DFT results

Compound	Symmetry	Case	Method	Calculated smallest direct gap [eV]
monoclinic C$_{5}$Cl$_{3}$MnO$_{5}$Sn	P2$_{1}$/c	-1% equibiaxial strain in (001)	hybrid DFT (HSE06)	4.698